Computed values

α-quartz SiO2(10-10) with 7.6 vicinal silanols per nm², etch step (*O)Si(OH)3 + H2O(g) → *OH + Si(OH)4(g) (H2O breaking the last Si-O back bond; once the site has reacted with 2 H2O), computational cell spanning 1.31 nm² in the surface plane by HSE06-D3(BJ)//r2SCAN+rVV10 with a ωB97M-V cluster correction (remark: not checked against measurements) -> energy of adsorption before reaction (negative = favourable) -0.76 eV, ΔE (separated reactants → separated products) 0.82 eV, ΔE_rxn from isolated reactants to adsorbed products (before desorption) -0.19 eV, desorption energy of the gas-phase product 1.01 eV
amorphous Si3N4 with 4.3 NH2 and 4.3 NH per nm², etch step (*N)Si(OH)3 + H2O(g) → *NH + Si(OH)4(g) (H2O breaking the last Si-N back bond; once the site has reacted with 2 H2O), at the Si that starts bonded to O at 1.62, O at 1.64, O at 1.64 and N at 1.75 Å, whose 1.75 Å bond breaks, 1.16 nm² cell by HSE06-D3(BJ)//r2SCAN+rVV10 (remark: not checked against measurements; one patch of a glass that a learned potential made; one site of one small amorphous model; the surface is metastable, as it has a lower form) -> energy of adsorption before reaction (negative = favourable) -0.58 eV
H-terminated Si(110) (one H per surface Si atom), etch step (*Si)(*SiH)2SiI + I2(g) → (*Si)(*SiH)SiI2 + *SiHI (I2 breaking the Si-Si chain bond), computational cell spanning 1.25 nm² in the surface plane by HSE06-D3(BJ)//r2SCAN+rVV10 (remark: not checked against measurements) -> energy of adsorption before reaction (negative = favourable) -0.55 eV, reaction energy ΔEr (product relative to isolated reactants) 1.09 eV, ΔEr for the best of the sites examined (separated reactants to product) 0.48 eV
hydroxylated hexagonal La2O3(0001), with 10.0 OH per nm², reaction O-AlEt2* + H2O → O-AlEt(OH)* + C2H6 (co-reactant's ligand exchange; following O-H* + AlEt3 → O-AlEt2* + C2H6; the grafted Al is bonded to one O and one OH of the surface), 1.20 nm² cell by RPBE//r2SCAN+rVV10 (remark: not checked against measurements) -> ΔE_ads before reaction (negative if bound) -0.22 eV, ΔE_rxn from the separated reactants to the separated products -1.50 eV, reaction energy from separated reactants to separated products, best site found -2.11 eV, energy of reaction from isolated reactants to adsorbed products, before any product desorbs -1.23 eV, E_des of the gaseous product -0.26 eV
H-terminated diamond(110), reaction SiH3(g) + H* → SiH4(g) (abstraction by a radical) at a surface C atom, cell cross-section 1.07 nm² parallel to the surface by RPBE//r2SCAN+rVV10 (remark: not checked against measurements) -> ΔE_ads before reaction (negative if bound) 0.11 eV, ΔE_rxn from the separated reactants to the separated products 0.12 eV, energy of reaction from isolated reactants to adsorbed products, before any product desorbs 0.25 eV, E_des of the gaseous product -0.13 eV
bare rutile SnO2(110), etch step CCl4(g) → CCl3 (near the surface, with no covalent bond to it) + Cl (on 1 Sn), where the CCl3 is held as a cation (CCl4 breaking its C-Cl bond), 1.29 nm² cell by rev-vdW-DF2//r2SCAN+rVV10 (remark: not checked against measurements; sensitive to the slab's thickness) -> energy of adsorption before reaction (negative = favourable) -0.78 eV
zinc-blende ZnS(110), one H2S per top Zn site, one third split into SH and H, reaction S-H* + WF6 → S-WF5* + HF (first ligand exchange), cell cross-section 1.22 nm² parallel to the surface by r2SCAN+rVV10 (remark: not checked against measurements; the reference surface relaxed to a lower form) -> ΔE_ads before reaction (negative if bound) -0.33 eV, ΔE_rxn from the separated reactants to the separated products 0.07 eV, energy of reaction from isolated reactants to adsorbed products, before any product desorbs -0.32 eV, E_des of the gaseous product 0.39 eV
β-ZrF4(100) slab, ligand transfer F* + TiCl4 → Cl* + TiFCl3, which hands Cl to a top Zr atom (originally bonded to 6 F; already with 1 Cl in place of as many F), simulation cell with a 1.54 nm² cross-section parallel to the surface by r2SCAN+rVV10 (remark: not checked against measurements) -> adsorption energy of the reactant in the initial state, negative when bound -0.77 eV, ΔE_rxn (separated reactants → separated products) 0.28 eV, energy of reaction from the isolated reactants to the adsorbed products, without desorption -0.34 eV, desorption energy (E_des) of the gas-phase product 0.62 eV
F-terminated Ge(110) (one F per surface Ge atom), etch step (*Ge)(*GeF)GeF2 + HCl(g) → (*Ge)GeClF2 + *GeHF (HCl breaking the Ge-Ge chain bond; once the site has reacted with 1 F2), computational cell spanning 1.36 nm² in the surface plane by RPBE//r2SCAN+rVV10 (remark: not checked against measurements) -> energy of adsorption before reaction (negative = favourable) 0.03 eV, reaction energy ΔEr (product relative to isolated reactants) 0.63 eV, ΔEr for the best of the sites examined (separated reactants to product) 0.59 eV
otherwise clean GaAs(110), reaction AsH3(g) + Cl* → AsH2* + HCl(g) (exchange with a surface group; the molecule's H atom bonds to the surface group's Cl atom, and the rest of the molecule stays on the surface) at a surface Ga atom, a neighbouring As bears H, 1.35 nm² cell by ωB97M-V//r2SCAN+rVV10 (remark: not checked against measurements) -> ΔE_ads before reaction (negative if bound) -0.90 eV, ΔE_rxn from the separated reactants to the separated products 0.91 eV, energy of reaction from isolated reactants to adsorbed products, before any product desorbs 0.59 eV, E_des of the gaseous product 0.32 eV
H-covered Si0.5Ge0.5(100) surface (2×1, 1 H on each dimer atom), etch step (*Ge)(*Si)(*SiH)GeF + HF(g) → (*Si)(*SiH)GeF2 + *GeH (HF breaking the Ge-Ge back bond), reacting Ge (pre-reaction bonds Ge–F 1.77, Ge–Si 2.40/2.47, Ge–Ge 2.44 Å), 2.44 Å bond broken, 1.22 nm² slab cell by HSE06-D3(BJ)//r2SCAN+rVV10 with a ωB97M-V cluster correction (remark: not checked against measurements; one random arrangement of the alloy) -> energy of adsorption before reaction (negative = favourable) -0.51 eV, reaction energy ΔEr (product relative to isolated reactants) 0.19 eV
H-covered 2×2 GaN(0001) with adsorbed N adatoms, reaction AlCl3(g) + H* → AlCl2* + HCl(g) (exchange with a surface group; the molecule's Cl atom bonds to the surface group's H atom, and the rest of the molecule stays on the surface) at a surface N adatom, cell cross-section 1.05 nm² parallel to the surface by r2SCAN+rVV10 (remark: not checked against measurements) -> ΔE_ads before reaction (negative if bound) -3.50 eV, ΔE_rxn from the separated reactants to the separated products 0.30 eV
amorphous Ta2O5 with 4.7 OH per nm², reaction O-AlMe2* + H2O → O-AlMe(OH)* + CH4 (co-reactant's ligand exchange; following O-H* + AlMe3 → O-AlMe2* + CH4; the grafted Al is bonded to one O and one OH of the surface), 1.27 nm² cell by rev-vdW-DF2//r2SCAN+rVV10 (remark: not checked against measurements; one patch of a glass that a learned potential made) -> pre-reaction adsorption energy (negative = energetically favorable) -0.85 eV, ΔE_rxn (separated reactants → separated products) -1.35 eV, overall reaction energy at the most favourable site found (isolated reactants → isolated products) -1.44 eV, E(adsorbed products before desorption) − E(separated reactants) -1.48 eV, desorption energy E_des of the gaseous product 0.13 eV
amorphous InGaZnO4 with 6.9 OH/nm², reaction O-H* + Ta(NMe2)5 → O-Ta(NMe2)4* + HNMe2 (first ligand exchange), cell cross-section 1.16 nm² parallel to the surface by rev-vdW-DF2//r2SCAN+rVV10 (remark: not checked against measurements; one patch of a glass that a learned potential made) -> ΔE_ads before reaction (negative if bound) -1.54 eV
(110) face of In0.5Ga0.5As with no preadsorbed species, etch step *In + *AsH2 + HF(g) → *In-F + AsH3(g) (HF turning AsH2 into AsH3, with its F going to In; once the site has reacted with 2 HF), computational cell spanning 1.46 nm² in the surface plane by HSE06-D3(BJ)//r2SCAN+rVV10 (remark: not checked against measurements; the alloy is an ordered stand-in) -> energy of adsorption before reaction (negative = favourable) -0.48 eV, ΔE (separated reactants → separated products) 0.28 eV, ΔE_rxn from isolated reactants to adsorbed products (before desorption) -0.86 eV, desorption energy of the gas-phase product 1.13 eV
amorphous Si2N2O with 1.7 NH2, 3.4 OH and 3.4 NH per nm², etch step (*NH)(*O)Si(OH)2 + H2O(g) → (*NH)Si(OH)3 + *OH (H2O breaking the Si-O back bond; once the site has reacted with 1 H2O), at the Si that starts bonded to O at 1.62, O at 1.63, O at 1.66 and N at 1.71 Å, whose 1.66 Å bond breaks, 1.18 nm² cell by rev-vdW-DF2//r2SCAN+rVV10 (remark: not checked against measurements; one patch of a glass that a learned potential made; one site of one small amorphous model; the surface is metastable, as it has a lower form) -> energy of adsorption before reaction (negative = favourable) -0.73 eV, ΔEr for the best of the sites examined (separated reactants to product) -0.22 eV
ScF3(100) at its fivefold site, ligand transfer F* + AlCl2(CH3) → Cl* + AlFCl(CH3), which hands Cl to a top Sc atom (originally bonded to 5 F), 1.62 nm² cell by rev-vdW-DF2//r2SCAN+rVV10 (remark: not checked against measurements) -> adsorption energy of the reactant in the initial state, negative when bound -2.47 eV, ΔE_rxn (separated reactants → separated products) -0.13 eV
AlN(10-10) with NH2 and H coadsorbed on all surface Al and N sites, respectively (one per site), reaction N-AlMeCl* + NH2 → N-AlMe(NH2)* + Cl (ligand's substitution by a radical; following N-H* + AlMe2Cl → N-AlMeCl* + CH4; the grafted Al is bonded to one N and one NH2 of the surface), calculated in a cell of 0.93 square nanometers by HSE06-D3(BJ)//r2SCAN+rVV10 (remark: not checked against measurements; no other adsorption site was searched) -> pre-reaction adsorption energy (negative = energetically favorable) -0.21 eV
bare GaSb(110), etch step CH3Cl(g) → CH3 (on 1 Sb) + Cl (on 1 Ga) (CH3Cl breaking its C-Cl bond), 1.58 nm² cell by r2SCAN+rVV10 (remark: not checked against measurements) -> energy of adsorption before reaction (negative = favourable) -0.48 eV, reaction energy ΔEr (product relative to isolated reactants) -1.44 eV
(110)-oriented MgF2 surface, ligand transfer F* + Al(CH3)3 → CH3* + AlF(CH3)2, which hands CH3 to a top Mg atom (originally bonded to 5 F; already with 1 CH3 in place of as many F), simulation cell with a 1.58 nm² cross-section parallel to the surface by ωB97M-V//r2SCAN+rVV10 (remark: not checked against measurements) -> adsorption energy of the reactant in the initial state, negative when bound -1.41 eV
amorphous Al2O3 with 7.2 F per nm², ligand transfer F* + Zn(CH3)2 → CH3* + ZnF(CH3), which hands CH3 to a top Al atom (originally bonded to 2 O and 2 F), 1.11 nm² cell by RPBE//r2SCAN+rVV10 (remark: not checked against measurements; one patch of a glass that a learned potential made; the surface is metastable, as it has a lower form) -> adsorption energy of the reactant in the initial state, negative when bound 0.23 eV, ΔE_rxn (separated reactants → separated products) 0.71 eV, energy of reaction from the isolated reactants to the adsorbed products, without desorption -0.06 eV, desorption energy (E_des) of the gas-phase product 0.77 eV
hydroxylated monoclinic HfO2(-111), with 2.3 terminal OH and 2.3 bridging OH per nm², reaction O-H* + FeCp2 → O-Fe(C5H5)* + CpH (first ligand exchange), 1.31 nm² cell by HSE06-D3(BJ)//r2SCAN+rVV10 (remark: not checked against measurements) -> ΔE_ads before reaction (negative if bound) -0.93 eV, ΔE_rxn from the separated reactants to the separated products 0.07 eV, reaction energy from separated reactants to separated products, best site found 0.42 eV
otherwise H-terminated 4H-SiC(000-1) with bilayer steps, reaction SiF4(g) → SiF3* + F* (dissociative adsorption; SiF3 goes to the Si atom and F to the C atom) at an atom of a step's edge and the lower terrace's nearest (bare Si and bare C), cell cross-section 2.62 nm² parallel to the surface by rev-vdW-DF2//r2SCAN+rVV10 (remark: not checked against measurements) -> ΔE_ads before reaction (negative if bound) -0.27 eV, ΔE_rxn from the separated reactants to the product -0.75 eV, energy of reaction from isolated reactants to product, at the best site identified -2.67 eV
bare InP(110), etch step *InBr + Br2(g) → *InBr-Br + Br (on 1 P), where Br is shared with In (Br2 splitting its Br-Br bond; once the site has reacted with 1 Br2), 1.47 nm² cell by rev-vdW-DF2//r2SCAN+rVV10 (remark: not checked against measurements) -> adsorption energy of the reactant in the initial state, negative when bound -0.98 eV, ΔE from the separated reactants to the product -1.74 eV
InN(0001):H, reaction NH3(g) + H* → NH2* + H2(g) (exchange with a surface group; the molecule's H atom bonds to the surface group's H atom, and the rest of the molecule stays on the surface) at a surface In atom, H-covered to 0.75 monolayer, 1.30 nm² periodic surface cell by RPBE//r2SCAN+rVV10 (remark: not checked against measurements) -> ΔE_ads before reaction (negative if bound) -0.98 eV, ΔE_rxn from the separated reactants to the separated products -0.14 eV, energy of reaction from isolated reactants to adsorbed products, before any product desorbs -0.06 eV, E_des of the gaseous product -0.08 eV
fluorinated bixbyite Y2O3(111) with 3.1 F/nm², ligand transfer F* + TiCl4 → Cl* + TiFCl3, which hands Cl to a top Y atom (originally bonded to 3 O and 3 F), simulation cell with a 1.94 nm² cross-section parallel to the surface by ωB97M-V//r2SCAN+rVV10 (remark: not checked against measurements; the reagent may bind far more strongly at the surface's O) -> adsorption energy of the reactant in the initial state, negative when bound -2.72 eV
clean InAs(110) surface, reaction Ga(C2H5)3(g) → Ga(C2H5)2* + C2H5* (dissociative adsorption; Ga(C2H5)2 goes to the As atom and C2H5 to the In atom) at two bonded surface atoms (bare In and bare As), cell cross-section 1.57 nm² parallel to the surface by RPBE//r2SCAN+rVV10 (remark: not checked against measurements) -> ΔE_ads before reaction (negative if bound) 0.16 eV, ΔE_rxn from the separated reactants to the product 0.12 eV
clean InSb(110) surface, reaction GaCl3(g) → GaCl2* + Cl* (dissociative adsorption; GaCl2 goes to the Sb atom and Cl to the In atom) at two bonded surface atoms (bare In and bare Sb), cell cross-section 1.80 nm² parallel to the surface by HSE06-D3(BJ)//r2SCAN+rVV10 (remark: not checked against measurements) -> ΔE_ads before reaction (negative if bound) -2.26 eV, ΔE_rxn from the separated reactants to the product -1.86 eV